Simulation summary

Formula; Space group; Functional; Result
NaBaCoH6; F-43m, #216; GGA-PBEsol; "e_33,max 0.48 C/m²; maximum longitudinal piezoelectric strain coefficient 16.7 pC/N; largest g_33 over all crystal orientations 168.6 mV m/N; highest piezoelectric charge constant in shear 29.0 pC/N; hydrostatic piezoelectric charge coefficient 0.0 pC/N; maximum thickness-extensional electromechanical coupling k_t² 4.4 %"
La2Si4CN6; Pnma, #62; r2SCAN+rVV10; cell volume per atom 12.3 Å³/atom
PrB2C2; P4/mbm; GGA-PBEsol; "isochoric thermal pressure coefficient γ_V at 300 K calculated with PBEsol 2.58 MPa/K; PBEsol magnitude of the mean linear thermal expansivity at T = 300 K 5.6 ppm/K"
Ba2HfPoO6; R-3, #148; HSE06 hybrid DFT; cell volume per atom 15.7 Å³/atom
RbAg2P4; I4/mmm, #139; r2SCAN meta-GGA; magnetization M 0.00 μB per atom
indium thiobromide (InSBr); Pmmn, #59; r2SCAN+rVV10; cell volume per atom 26.1 Å³/atom
TlBa2TaO6; I4/m, #87; r2SCAN meta-GGA; "density 8.40 g/cm3; cohesive energy 5.79 eV atom⁻¹"
ScInSb2O6; R3, #146; r2SCAN+rVV10; magnetization M 0.00 μB per atom
MgZn; P63/mmc, #194; r2SCAN, for the best-conducting or the mean polarisation; lowest plasmon energy for the most conductive or the average polarisation 12.04 eV
BaPdSb; P-6m2, #187; r2SCAN+rVV10; magnetization M 0.00 μB per atom
MgSbAsO6; P312, #149; HSE06 hybrid DFT; cell volume per atom 10.8 Å³/atom
CaRu2Si2; I4/mmm, #139; anisotropic Eliashberg theory in r2SCAN; r2SCAN superconducting critical temperature from the anisotropic Eliashberg equations 0.0 K